[ωB97M-V/SMD//B3LYP-D4] second transition state for Ge–O bond cleavage in Ge(OH)₃-OGe(OH)₃ (GeO₂ cluster model) by HF in aqueous solution, 1 further explicit water, etchant at 1 mol/L, associative path; at this point: H transfer: Ge–O(leaving group) Wiberg bond index = 0.59, partial charge on the central Ge from IAO population analysis = 1.79 e, IAO charge on the leaving O = -0.97 e
[LAK on r2SCAN geometries] amorphous 4:2:3 indium-gallium-zinc oxide, In atom (bonded to 5 O; 3.58 Å from the defect) at an O vacancy (charge 0; the missing O was bonded to 2 In and 2 Zn; nearest metals Zn at 1.8 Å, In at 1.9 Å, Zn at 2.1 Å, In at 2.4 Å and Ga at 3.4 Å) (remark: such values missed their lab check, which had only other elements; a learned potential made the glass): quadrupole coupling constant C_Q of ¹¹⁵In = 159 MHz
[DD-PBE0 on HSE06 geometries] rock-salt MgO, Sc–F complex (Sc_Mg–F_O), charge 0, spin 1, about Cs symmetry, nucleus: F with 3 Mg at 1.95 to 1.98 Å and 1 Sc at 2.34 Å, part of the defect, 2.34 Å from the atom with the most spin (remark: the ground state is unsure): isotropic ¹⁹F hyperfine coupling constant = 712 MHz, ¹⁹F axial hyperfine parameter (A∥ − a_iso)/2 = 33.5 MHz, spin density integrated over the atom's Voronoi cell = 0.170 electrons
[HSE06 ΔSCF] amorphous HfO₂ on an amorphous Al₂O₃ substrate, O atom (bonded to 1 H at 1.02 Å and 2 Al at 1.77 to 1.83 Å; bonded to the added H; 4.1 Å into the amorphous Al2O3 from the interface) at interstitial H (charge +1; 4.9 Å into the amorphous Al2O3 from the interface) in a stack (remark: atoms' shifts narrowly missed their lab check; one small model of the interface): ΔEB(O 1s) relative to the same atom in the defect-free system = 1.49 eV
[RPBE//rev-vdW-DF2] the reaction SiICH3* → CH3* + SiI* on Si/Ti-terminated Ti5Si3(0001) (remark: not checked against measurements; the program warned about an electronic state): ΔE of reaction with adsorbates at infinite separation = -0.09 eV
[PBEsol ΔSCF on r2SCAN+rVV10 geometries] bare, distorted (100) surface of cubic TaN, C atom (bonded to H and 2 C; one of 2 alike) of intact adsorbed pyrrole, coverage = 0.65/nm2 (remark: not checked against measurements; the thin slab distorts; the surface is metastable, as it has a lower form; the slab is probably too thin, so it may be 0.4 eV off): core-level C 1s binding-energy shift (relative to C bonded to H and 2 C in gaseous pyrrole, after adding the adsorbate-free surface's work function) = -1.83 eV
[PBEsol on r2SCAN geometries] molybdenum silicide Mo₃Si [No. 223], Pt substitutional on Si, rich limits from the elemental reference phases or the onset of spontaneous vacancy formation, neglecting secondary compound phases (remark: not checked against measurements): Pt impurity formation energy in the Mo-rich limit, referenced to bulk Pt = -0.52 eV, Pt impurity formation energy in the Si-rich limit, referenced to bulk Pt = 0.97 eV
[r2SCAN] In₂O₃ in the amorphous phase, O atom (bonded to 4 In; 3.84 Å from the defect) at interstitial H (charge -1; as H on metal; nearest metals In at 1.8 Å, In at 2.0 Å, In at 2.9 Å, In at 3.1 Å and In at 3.1 Å) (remark: not checked against measurements; a learned potential made the glass; usually not the lowest form at this charge; includes a lasting rearrangement of the glass; without the cell's charged background, about 0.2 eV higher per unit of positive charge; with the core hole its sign may differ): initial-state O 1s core-level shift (CLS) from the mean O binding energy in the defect-free film = 0.24 eV, O 1s binding energy shift in the initial-state approximation, relative to the same atom without the defect = -0.01 eV
[PBEsol] SiO₂(101) (α-cristobalite, 4.9 single silanols/nm²), band of the O-H stretch of weakly hydrogen-bonded OH bonded to Si (2 modes per cell) at the reacting site after the step Ta-O-H* + HfCl4 → Ta-O-HfCl3* + HCl (earlier: TaCl5 binds at O-H and loses Cl as HCl, then H2O replaces the grafted group's Cl with OH, releasing HCl (four times)), cell area 1.6 nm² (remark: the product may have lower forms): mean bond distance of the stretching bonds = 0.982 Å
[r2SCAN+rVV10] CH₄ adsorbed on chlorinated α-Al₂O₃(0001) bearing 5.1 terminal Cl and 5.1 bridging OH per nm², 0.73 intact molecules per nm²: Bader charge on the adsorbate (net, positive for electron loss) = 0.00 e, adsorbate-induced shift of the vacuum level = -0.01 eV
[HSE06 ΔSCF on r2SCAN+rVV10 geometries] monoclinic HfO₂ with a fluorinated (001) face carrying bridging fluorine at an areal density of 7.6 nm⁻², F atom (bonded to C, and to Hf of the surface) of intact adsorbed hexafluoroacetylacetone (enol), coverage = 0.95/nm2 (remark: its lab check passed, but had no case like this; one of several forms of this termination; the surface is metastable, as it has a lower form; at best metastable, as a reacted form is lower): F 1s core-level binding energy (CLBE, from the surface's pre-adsorption vacuum level, aligned to one measured peak) = 694.10 eV
[r2SCAN] amorphous ternary oxide containing indium and gallium in a mole ratio of 1 to 1, O atom (bonded to 3 In; 2.89 Å from the defect) at an O vacancy holding one H (charge +1; as H on metal; the missing O was bonded to 1 In and 2 Ga; nearest metals Ga at 1.9 Å, Ga at 1.9 Å, In at 2.4 Å, In at 3.4 Å and Ga at 3.5 Å) (remark: such values missed their lab check; a learned potential made the glass): nuclear quadrupole coupling constant C_Q of ¹⁷O = 5.97 MHz, EFG asymmetry parameter η = 0.29
[r2SCAN + Kubo-Greenwood on PBEsol geometries] Al-Sc compound Al₃Sc [No. 221], randomly distributed substitutional P on Al sites, mean over directions with stationary atoms, defect-to-lattice-site ratio 12.0:100, or 16% of the aluminum positions: residual (zero-temperature) resistivity = 86.3 μΩ cm, specific residual resistivity of the defects ρ0/c = 7.2 μΩ cm per % of sites
[r2SCAN with a full core hole] amorphous In-Ga-Zn oxide (In:Ga:Zn = 3:2:1), O atom (neighbours Ga at 1.85 Å (which has 5 O), In at 2.08 Å (6 O), In at 2.15 Å (6 O)), defect-free, quenched sample 7, 1 eV broadening, energy scale calibrated to ZnO's measured peak (remark: such values missed their lab check; a learned potential made the glass): O K-edge absorption onset at a cross section of 0.25 Mb = 531.29 eV, O K-edge absorption centroid position in the 528–548 eV window = 538.68 eV, energy position of peak 1 of 3 in the O K-edge X-ray absorption near-edge structure = 533.8 eV, O K-edge absorption peak energy (2nd of 3 peaks) = 539.2 eV, oxygen K-edge NEXAFS peak position (3rd peak out of 3) = 546.9 eV
[RPBE] 2-atom Al cluster on the bare TiC(100) surface, lowest total energy among the structures sampled, no cluster-surface reaction (remark: the same calculation in r2SCAN+rVV10 missed its lab check): energy gain per atom on clustering of isolated adatoms (positive if clustering is favourable) = 0.18 eV, detachment energy of one atom to an isolated adatom = 0.35 eV, E_form per atom (vs. bulk metal) = 0.72 eV, average binding energy per atom of the supported cluster, free-atom reference (positive = bound) = 2.44 eV
[G0W0@ωB97X-D3(BJ)//ωB97X-D3(BJ)] gaseous AlMe2(NMe3), name: dimethyl(trimethylamine)aluminium (remark: not checked against measurements): vertical ionization energy from occupied level 7 (counted from the HOMO, degenerate levels as one) = 12.7 eV, vertical ionization energy from occupied level 8 (counted from the HOMO, degenerate levels as one) = 13.0 eV, vertical ionization energy from occupied level 9 (counted from the HOMO, degenerate levels as one) = 13.2 eV, vertical ionization energy from occupied level 10 (counted from the HOMO, degenerate levels as one) = 13.9 eV, vertical ionization energy from occupied level 11 (counted from the HOMO, degenerate levels as one) = 14.2 eV, vertical ionization energy from occupied level 12 (counted from the HOMO, degenerate levels as one) = 15.1 eV
[DD-r2SCAN] monoclinic Ga₂O₃, Mg–Cl complex (Mg_Ga–Cl_O), lowest-energy configuration for each charge state (remark: not checked against measurements): Ω_rel at q = 0 = 11.8 Å3, dE_f/dε for biaxial strain in the (001) plane, tension positive, q = 0 = -157 meV/%, strain derivative of the defect formation energy under uniaxial tension along [100], charge state 0 = -29 meV/%
[r2SCAN on r2SCAN+rVV10 geometries] silicon (100) surface (2×1) whose dimers each carry one hydrogen atom and one OH group, with all the groups on the same side of the row, surface O atom (bonded to Si, and to Si of the adsorbate; 0.1 Å below the adsorbate-free surface's top heavy atom; one of 2 alike) beside the adsorbed product of the step O-H* + O-SiH2Cl* → (O)2SiH2* + HCl (earlier: SiH2Cl2 binds at O-H and loses Cl as HCl), coverage = 0.85/nm2 (remark: the surface is metastable, as it has a lower form; the product may have lower forms): ground-state Bader charge of O = -1.64 e, final-state Bader charge of O, including the core-hole charge = -0.95 e
[LC-ωPBE-D3(BJ)/SMD//B3LYP-D4] Zr-O bond breaking by F⁻(aq) in ZrO₂ modeled as a Zr(OH)₃-OZr(OH)₃ cluster, 6 additional explicit water molecules, 1 M etchant, pathway in which the metal first binds the incoming group (remark: this method missed its lab check; includes the metal's uptake of water; the metal may hold too few waters; forms with a further bridge, which can be much lower, were left out): relative Gibbs energy of the pre-reactive complex (25 °C, separated reactants as zero) = -87.5 kJ mol⁻¹, ΔG‡(TS1) vs. separated reactants (Zr–F formation, 25 °C) = -51.2 kJ mol⁻¹, intermediate free energy referenced to the free reactants (bond not yet broken, entering group other than water bonded to the metal, 25 °C) = -124.6 kJ mol⁻¹, ΔG of TS2 vs. separated reactants (Zr–O cleavage, 25 °C) = -69.8 kJ mol⁻¹, relative free energy of the product complex (PC) at 25 °C, with the sum of the isolated reactants set to zero = -105.6 kJ mol⁻¹
[rev-vdW-DF2] bare Ag(111), ordered monolayer of the thiol C11H24OS (R-SH → RS* + ½ H2, R = 11-hydroxyundecyl) (remark: not checked against measurements; without the metal adatoms that real thiolates bind; a small difference, which magnifies errors): differential reaction energy per molecule from 3.97 to 4.63 molecules/nm² (negative = favorable) = -1.8 eV, differential reaction energy per molecule from 4.63 to 5.56 molecules/nm² (negative = favorable) = -1.6 eV
[HSE06] 3C-SiC [F-43m], B on C's site next to B on Si's site, 3C polytype, charge +1, spin 1/2, about Cs symmetry, nucleus: Si with 3 C at 1.85 to 1.88 Å and 1 B at 1.99 Å, 1.99 Å from the atom with the most spin, mean of 2 alike (remark: probably depends on the cell's size): spin density integrated over the atom's Voronoi cell = 0.055 electrons, site-projected net spin of p character (PAW sphere) = 0.033 electrons, d-projected spin magnetization within the atom's PAW sphere = 0.012 electrons
[HSE06] α-GaN, Zn–Be complex (Zn_Ga–Be_Ga), charge -1, spin 1/2, about C1 symmetry, nucleus: Ga with 4 N at 1.95 to 1.97 Å, 4.59 Å from the atom with the most spin (remark: the isotropic part lacks core polarization): principal value of A(⁶⁹Ga) closest to zero = -0.01 MHz, gallium-69 hyperfine parameter along the principal axis of second-strongest coupling = 0.10 MHz, ⁶⁹Ga A-tensor eigenvalue of largest magnitude = 13.4 MHz
[r2SCAN molecular dynamics] initially clean Mo(110) surface with F at a coverage of 4.8 × 10¹⁴ cm⁻², recoil ejection of F from the surface, fluorine at the very top of the slab, attached through 3 F–Mo bonds, recoiling perpendicularly outward, 0 K, 0.84 nm² cell (remark: not checked against measurements): outward kinetic energy of escaped fluorine (estimated, 7.73 eV recoil) = 2.33 eV
[TASK] near-interface Ga vacancy, Al₂O₃ on As-terminated (001) In₀.₅Ga₀.₅As, d = 5.4 Å from interface 2 into In₀.₅Ga₀.₅As, bottom As-terminated (001) face of In₀.₅Ga₀.₅As facing Al₂O₃, 4-fold As coordination (remark: one site in one model; the defect moves or rebonds away from this site; includes a wider rearrangement of the stack; not converged with the cell's size; the same calculation in HSE06 missed its lab check): effective electron correlation energy, U_eff, of the defect in charge state 0 = -0.25 eV
[transition-state theory on rev-vdW-DF2//r2SCAN+rVV10] amorphous Si₂N₂O with surface concentrations [NH₂] = 1.7 nm⁻², [OH] = 3.4 nm⁻² and [NH] = 3.4 nm⁻², etch step (*NH)2(*O)Si(OH) + HF(g) + H2O(g) → (*NH)2(*O)SiF + H2O(g) + H2O(g) (HF replacing OH, with H2O as the proton's relay), at the Si atom initially bonded to two O (1.62, 1.66 Å) and two N (1.70, 1.73 Å), 1.62 Å bond cleaved, 1.18 nm² surface cell (remark: r2SCAN+rVV10 missed its lab check on barriers; a higher saddle may lie on the way; its edge-sharing tetrahedra may be unusually reactive; one patch of a glass that a learned potential made; one site of one small amorphous model; the products lie above the transition state; the saddle may be that of another motion; the surface is metastable, as it has a lower form): log10 of the rate constant in s⁻¹ for passage from the adsorbed state through the TS at 25 °C = -11.5, log10 of the rate constant in s⁻¹ for passage from the adsorbed state through the TS at 250 °C = -1.7, log10 of the rate constant in s⁻¹ for passage from the adsorbed state through the TS at 600 °C = 3.5
[r2SCAN+rVV10 on rev-vdW-DF2 geometries] pristine Ir(111), ordered monolayer of the sulfonic acid C12H26O3S (R-SO3H → RSO3* + ½ H2, R = dodecyl), packing density 4.49 molecules/nm², 2 per supercell (remark: not checked against measurements; a thicker slab probably binds a little more strongly): reaction energy per molecule relative to the uncoated surface and gas-phase molecules (negative = favorable) = -2.14 eV
[r2SCAN+rVV10] bare W(110), band of the rock of CH3 bonded to C (4 modes per cell) at the reacting site after the step Ru(dmbd)(CO)3 → Ru(dmbd)(CO)2* + CO* (dmbd = 2,3-dimethylbutadiene), 1.1 nm² cell (remark: the product may have lower forms): portion of the band attributable to the stated motion = 66 %
[transition-state theory on PBEsol with r2SCAN+rVV10's prefactor] Na on graphene (one adsorbed atom) (remark: the same calculation in r2SCAN+rVV10 missed its lab check on barriers; only a scale, as the barrier is under 3 kT): Γ_hop per path in the easiest direction at 250 °C = 8.2e+11 s⁻¹, Γ_hop per path in the easiest direction at 400 °C = 1.4e+12 s⁻¹
[B3LYP-D4/C-PCM with no outer waters] monocation [Y(C₂H₄NO₂)₂(H₂O)₄]⁺ in water solution, dodecahedral, singlet, ligand bound by 2 amine N and 2 carboxyl O; ligand, in any protonation state: glycinate: oxygen–hydrogen bond length for the most positive hydrogen = 0.970 Å, vibrational zero-point energy = 618.9 kJ mol⁻¹, CN of Y = 8
[r2SCAN ΔSCF] zinc-blende ZnS [F-43m], Al on Zn's site next to Al on Zn's site, charge 0, atom: Al with 4 S at 2.32 to 2.80 Å and 1 Al at 2.56 Å, part of the defect (remark: such values missed their lab check, which had only other elements): Al 2p binding energy minus that of aluminum substituting for zinc in charge state +1 = -1.57 eV, initial-state term of ΔEB(Al 2p) (reference: Al on the Zn site, defect charge +1) = -1.26 eV, final-state relaxation contribution to the Al 2p BE shift (reference: Al on the Zn sublattice at charge +1) = -0.31 eV
[LAK on r2SCAN geometries] amorphous 4:1:1 indium-gallium-zinc oxide, O atom (bonded to 3 In; 2.79 Å from the defect) at an O vacancy holding two H (charge +2; as one H on metal and a hydroxyl; the missing O was bonded to 4 In; nearest metals In at 2.1 Å, In at 2.3 Å, In at 2.5 Å, In at 2.6 Å and Ga at 3.3 Å) (remark: such values missed their lab check; a learned potential made the glass): nuclear quadrupole coupling constant C_Q of ¹⁷O = 5.64 MHz
[r2SCAN with HSE06 band edges] CuAu-ordered Ga₀.₅Al₀.₅As [No. 115], K substitutional on Ga, ordered phase of the alloy: charge-state transition level (+1/0) referenced to the VBM = 0.02 eV, charge-state transition level (+1/0) under the CBM = 1.82 eV, charge-state transition level (0/-1) referenced to the VBM = 0.68 eV, charge-state transition level (0/-1) under the CBM = 1.17 eV, charge-state transition level (-1/-2) referenced to the VBM = 1.03 eV, charge-state transition level (-1/-2) under the CBM = 0.81 eV